First-principles data

Crystal, Space group, Functional, Result, observed
monoclinic Bi2Ti2O7, "Cc, No. 9", r²SCANh, theoretical smallest direct gap 3.67 eV; bandgap calculated with spin–orbit coupling (SOC) 3.48 eV; crystal density 7.33 g/cc; energy relative to competing phases 20 meV per atom, "Bi2Ti2O7 (Fd-3m): band gap 2.9 eV (powder), band gap 3.0 eV"
MgCdGeO4, P4122, hybrid DFT (HSE06), theoretical smallest direct gap 3.84 eV; bandgap calculated with spin–orbit coupling (SOC) 3.69 eV; crystal density 5.70 g/cc; energy relative to competing phases 25 meV per atom, -
orthorhombic GaAlSiO4, "Pna21, No. 33", hybrid DFT (HSE06), theoretical smallest direct gap 4.06 eV; bandgap calculated with spin–orbit coupling (SOC) 3.80 eV, -
tetragonal LiOH, "P4/nmm, No. 129", hybrid DFT (HSE06), theoretical smallest direct gap 6.15 eV, -